Computed values

- Cu<sub>4</sub>MnSe<sub>4</sub> (space group I-42m, no. 121), at 8 GPa: N12 volume per atom 17 Å^3/atom
- lithium tungstate (Li<sub>2</sub>WO<sub>4</sub>) (space group Fd-3m, no. 227): r²SCAN orientation-averaged phonon thermal conductivity at 300 K 1.916 W m⁻¹ K⁻¹, Tr(κ<sub>L</sub>)/3 at 300 K with zero isotopic mass variance 1.933 W m⁻¹ K⁻¹
- SrHfV2O8 (space group P-3m1): HSE06 theoretical direct gap E<sub>g</sub>,dir 4.668 eV
- HfMnFe6Al4 (space group C2/m): PBEsol+DMFT theoretical band-gap energy 0.0 eV
- Ti<sub>3</sub>S<sub>5</sub>Te (space group P31m, no. 157): rVV10 elastic stiffness constant C<sub>33</sub> 37.74 GPa, elastic stiffness constant C<sub>44</sub> 10.56 GPa, ν<sub>H</sub> 0.236
- CsZnSbBr<sub>4</sub>Cl<sub>2</sub> (space group C2, no. 5): HSE06 (remark: doubtful: it includes the strain energy of another functional's geometry) E<sub>mix</sub> (ref. CsZnSbCl<sub>6</sub> and CsZnSbBr<sub>6</sub>, both P312) 0.318 meV atom⁻¹
- Ag4CaP2 (space group R-3m): PET-OMat-S (machine-learned potential) lowest zone-center optical phonon frequency (negative if imaginary) 51.15 cm-1
- LaPdAuZn (space group R3m), on the lattice of LaPdCuZn: MS1 DOS near E<sub>F</sub> (about ±0.2 eV) 0.463 states/eV per atom, avg. Fermi velocity v<sub>F</sub> 5.895 10⁵ m/s
- RbNaTeBr4Cl2 (space group C2): HSE12 (remark: doubtful) hole effective mass m<sub>h</sub>* harmonically averaged over directions 4.157 m_e
- MoGeO<sub>2</sub> (space group C2/m, no. 12), -3% biaxial strain in the (010) plane: MGGAC DOS near E<sub>F</sub> (about ±0.2 eV) 0.334 states/eV per atom, avg. Fermi velocity v<sub>F</sub> 6.464 10⁵ m/s
- monoclinic Cu<sub>2</sub>SiS<sub>3</sub> (space group Cc, no. 9), -1.5% biaxial strain in the (001) plane: r²SCAN lowest zone-center optical phonon frequency (negative if imaginary) 71.76 cm-1, mean electronic dielectric constant ε<sub>∞</sub> 8.019, directionally averaged long-wavelength refractive index 2.832
- ordered Mg<sub>0.75</sub>Zn<sub>0.25</sub>O (space group P-6m2, no. 187): r²SCAN volume per atom 11 Å^3/atom